Within DFT-HSE06, orthorhombic LuFeO3 (Pnma, no. 62) is found to have a calculated smallest valence-to-conduction band separation at the same k-point of 3.70 eV. In experiments on it, the optical gap is 2.06 eV (orthorhombic perovskite, powder, direct-transition Tauc fit, UV-vis absorbance).